formula  space group  functional  remark  highest phonon wavenumber at q = 0 (without LO–TO splitting) [cm⁻¹]
Sc4As3S  Cmmm  DFT (PBEsol)  without LO-TO splitting  286